Calculated properties

As measured, TaSe2 (phase not stated) has a band gap of 0 eV (a metal, no gap). r2SCAN gives tantalum diselenide (TaSe2) (Pa-3, #205) a computed energy gap of 0.00 eV.